Fe4Si3Ge5 [C2] by r²SCAN -> average bond length from Ge to its 3 closest atoms 2.298 Å, average bond length from Si to its 3 closest atoms 2.252 Å